First-principles data

crystal & space group & system & theory & theoretical E_gap [eV] & experiment \\
\hline
rhombohedral GaAlSb2 & R3m & -3% biaxial strain in the (0001) plane & DFT (PBE) & 0.41 & - \\
o-phosphorus pentoxide & - & - & hybrid DFT (HSE06) & 7.39 & P2O5 (amorphous): optical gap = 8.6 eV (UV absorption edge) \\